Calculated properties

Crystal, Symmetry, Functional, States at the Fermi level [per eV per atom]
C₅Hf₈, "R-3m, No. 166", DFT-r2SCAN, 0.30
AuBa₂In₁₂, "P4/nbm, No. 125", DFT-r2SCAN, 0.34
Ga₃Ir₄La₂Sn, "P-4m2, No. 115", DFT-r2SCAN, 0.51
LaMg2AuSn, I4mm, DFT-r2SCAN, 0.39
La2AgGa, P4/mmm, DFT-r2SCAN, 0.61
B₂Cr₂Fe, "Immm, No. 71", DFT-r2SCAN, 0.41
InNbZr₂, "P4/mmm, No. 123", DFT-r2SCAN, 0.75
MgZr4Zn3, P4/mmm, DFT-r2SCAN, 0.23
Al₄La₅, "C2/m, No. 12", DFT-r2SCAN, 0.65
Sc4GaAl3, R-3m, DFT-r2SCAN, 0.35
Mo₂W, "Cmcm, No. 63", DFT-r2SCAN, 0.53
Rb2NiBr6, Fm-3m, r²SCAN+U+rVV10, 0.51
Au₆SiSr₂, "Fm-3m, No. 225", DFT-r2SCAN, 0.33
GdOs2GeSi, I4mm, DFT-r2SCAN, 0.55
CuInS2, P3m1, DFT-r2SCAN, 0.10
LaIr3Si2, Imma, DFT-r2SCAN, 0.21